Computed values

rhombohedral LaFeO<sub>3</sub> (lanthanum orthoferrite) in R-3c, magnetic moments in a 90° spiral
functional: DFT-LDA
average DOS within approximately ±0.4 eV of the Fermi level: 0.655 states/eV per atom
energy relative to the FM-initialized state: 110.9 meV per Fe atom

rhombohedral Ag1 F6 Pt1 in R-3, initial structure: R-3
functional: r²SCAN
average DOS within approximately ±0.4 eV of the Fermi level: 0.698 states/eV per atom

monoclinic NpSi<sub>2</sub> (neptunium disilicide) in C2/c, +1% isotropic strain within the (010) plane
functional: N12
average DOS within approximately ±0.4 eV of the Fermi level: 1.658 states/eV per atom
largest on-site spin moment: 3.502 μ_B

trigonal Pt4 S7 Se3 Sn1 in P3m1, at a pressure of 6 GPa
functional: HSE06+D3(BJ)
average DOS within approximately ±0.4 eV of the Fermi level: 0.070 states/eV per atom